Computed values

| Compound | Space group | Method | Result |
|---|---|---|---|
| C10H10AgBF4N4S | P21212 | r2SCAN+rVV10 | Bader volume averaged over F sites 16.5 Å³ |
| ordered La3Ga0.5Al0.5 | I4/mmm | r²SCAN | Bader volume averaged over La sites 33.3 Å³; Bader volume averaged over Ga sites 31.8 Å³; Bader volume averaged over Al sites 32.4 Å³ |
| Fe2Ni9Sn | P4/mmm | r²SCAN | Bader volume averaged over Fe sites 10.2 Å³; Bader volume averaged over Ni sites 11.4 Å³; Bader volume averaged over Sn sites 14.7 Å³ |
| YbFe2Al10 | Cmcm | r²SCAN | Bader volume averaged over Yb sites 15.6 Å³; Bader volume averaged over Fe sites 26.9 Å³; Bader volume averaged over Al sites 13.0 Å³ |
| As4 Hf1 Ni2 Pd2 Ti2 | Pm | r²SCAN | Bader volume averaged over Hf sites 13.7 Å³; Bader volume averaged over Ti sites 10.4 Å³; Bader volume averaged over Ni sites 12.5 Å³; Bader volume averaged over Pd sites 18.0 Å³; Bader volume averaged over As sites 20.4 Å³ |
| double perovskite La2MnCrO6 | - | r2SCAN+U | Bader volume averaged over La sites 17.3 Å³; Bader volume averaged over Mn sites 7.4 Å³; Bader volume averaged over Cr sites 7.5 Å³; Bader volume averaged over O sites 11.8 Å³ |
| Cr2 Se1 Te2 | R-3m | r2SCAN+rVV10 | Bader volume averaged over Cr sites 11.8 Å³; Bader volume averaged over Te sites 35.0 Å³; Bader volume averaged over Se sites 25.1 Å³ |
| Ba2 P3 Zn2 | C2/m | r2SCAN+rVV10 | Bader volume averaged over Ba sites 26.4 Å³; Bader volume averaged over Zn sites 15.1 Å³; Bader volume averaged over P sites 28.8 Å³ |
| Cs6Au5Br | C2/m | r²SCAN | Bader volume averaged over Cs sites 41.3 Å³; Bader volume averaged over Au sites 53.0 Å³; Bader volume averaged over Br sites 49.3 Å³ |
| Bi3CmRu4O14 | R-3m | r²SCAN | Bader volume averaged over Bi sites 16.6 Å³; mean atomic basin volume of curium from Bader analysis 16.5 Å³; Bader volume averaged over Ru sites 11.1 Å³; Bader volume averaged over O sites 11.8 Å³ |
| MnPdP | P-62m | r²SCAN | Bader volume averaged over Mn sites 10.1 Å³; Bader volume averaged over Pd sites 15.7 Å³; Bader volume averaged over P sites 15.2 Å³ |
| Mg2 Sc1 Sr1 | P4/mmm | r²SCAN | Bader volume averaged over Sr sites 24.5 Å³; Bader volume averaged over Sc sites 21.6 Å³; Bader volume averaged over Mg sites 35.6 Å³ |
| Rb3NaCr2O8 | P-3m1 | r²SCAN | Bader volume averaged over Rb sites 24.9 Å³; Bader volume averaged over Na sites 8.4 Å³; Bader volume averaged over Cr sites 7.1 Å³; Bader volume averaged over O sites 17.6 Å³ |
| LaZnGeO | P4/nmm | r²SCAN | Bader volume averaged over La sites 20.2 Å³; Bader volume averaged over Zn sites 16.2 Å³; Bader volume averaged over Ge sites 26.8 Å³; Bader volume averaged over O sites 13.5 Å³ |
| Sr2Cu6As3 | P-62m | r²SCAN | Bader volume averaged over Sr sites 19.5 Å³; Bader volume averaged over Cu sites 14.9 Å³; Bader volume averaged over As sites 27.8 Å³ |
| Ga2 Pd4 Sc1 Zr1 | P-6m2 | r²SCAN | Bader volume averaged over Sc sites 11.1 Å³; Bader volume averaged over Zr sites 14.2 Å³; Bader volume averaged over Pd sites 20.2 Å³; Bader volume averaged over Ga sites 15.1 Å³ |
| C2 S1 Sb1 Ti4 | P-6m2 | r²SCAN | Bader volume averaged over Ti sites 9.2 Å³; Bader volume averaged over C sites 13.9 Å³; Bader volume averaged over Sb sites 25.9 Å³; Bader volume averaged over S sites 19.2 Å³ |
| Ag2 Ba8 Rh1 | C2/m | r2SCAN+rVV10 | Bader volume averaged over Ba sites 51.6 Å³; Bader volume averaged over Rh sites 41.2 Å³; Bader volume averaged over Ag sites 45.2 Å³ |
| Mg14FeSb | P-6m2 | r²SCAN | Bader volume averaged over Mg sites 12.9 Å³; Bader volume averaged over Fe sites 54.9 Å³; Bader volume averaged over Sb sites 50.0 Å³ |
| C14H16B2FeO4 | C2/m | r2SCAN+rVV10 | Bader volume averaged over Fe sites 10.1 Å³; Bader volume averaged over H sites 6.1 Å³; Bader volume averaged over B sites 2.1 Å³; Bader volume averaged over C sites 10.1 Å³; Bader volume averaged over O sites 16.1 Å³ |
| Sb2 Sc1 Y1 Zr2 | I4mm | r²SCAN | Bader volume averaged over Y sites 17.3 Å³; Bader volume averaged over Sc sites 14.1 Å³; Bader volume averaged over Zr sites 20.2 Å³; Bader volume averaged over Sb sites 37.2 Å³ |
| C18H34MgN4O14 | P-1 | r2SCAN+rVV10 | Bader volume averaged over N sites 15.3 Å³; Bader volume averaged over H sites 4.1 Å³; Bader volume averaged over Mg sites 4.5 Å³; Bader volume averaged over C sites 8.8 Å³; Bader volume averaged over O sites 17.4 Å³ |
| Ge1 La2 Te1 | R-3m | r2SCAN+rVV10 | Bader volume averaged over La sites 24.4 Å³; Bader volume averaged over Ge sites 37.9 Å³; Bader volume averaged over Te sites 43.6 Å³ |
| Ge4 Zr5 | P41212 | r²SCAN | Bader volume averaged over Zr sites 15.8 Å³; Bader volume averaged over Ge sites 23.7 Å³ |
| Fe1 Pd6 W1 | P4/mmm | r²SCAN | Bader volume averaged over W sites 13.8 Å³; Bader volume averaged over Fe sites 11.4 Å³; Bader volume averaged over Pd sites 15.4 Å³ |
| Cu10 Y1 Zn2 | Fmmm | r²SCAN | Bader volume averaged over Y sites 14.7 Å³; Bader volume averaged over Cu sites 13.2 Å³; Bader volume averaged over Zn sites 12.7 Å³ |
| Cs4 O5 Po1 | I4 | r²SCAN | Bader volume averaged over Cs sites 35.4 Å³; Bader volume averaged over Po sites 15.6 Å³; Bader volume averaged over O sites 18.0 Å³ |
| Be1 Ce2 Ir3 | R-3m | r²SCAN | Bader volume averaged over Ce sites 17.3 Å³; Bader volume averaged over Ir sites 21.6 Å³; Bader volume averaged over Be sites 2.8 Å³ |
| Hf7 O16 Si1 | P1 | r²SCAN | Bader volume averaged over Hf sites 9.9 Å³; Bader volume averaged over Si sites 2.9 Å³; Bader volume averaged over O sites 12.3 Å³ |
| As4 La1 Sr2 Zn2 | C2/m | r2SCAN+rVV10 | Bader volume averaged over Sr sites 19.6 Å³; Bader volume averaged over La sites 22.0 Å³; Bader volume averaged over Zn sites 15.5 Å³; Bader volume averaged over As sites 32.3 Å³ |
| B8 Ge2 H2 K4 O19 | C2/c | r²SCAN | Bader volume averaged over K sites 20.1 Å³; Bader volume averaged over Ge sites 7.7 Å³; Bader volume averaged over H sites 1.7 Å³; Bader volume averaged over B sites 1.4 Å³; Bader volume averaged over O sites 15.7 Å³ |
| B10 Ca1 La2 O19 | C2 | r²SCAN | Bader volume averaged over Ca sites 12.0 Å³; Bader volume averaged over La sites 18.0 Å³; Bader volume averaged over B sites 1.3 Å³; Bader volume averaged over O sites 14.0 Å³ |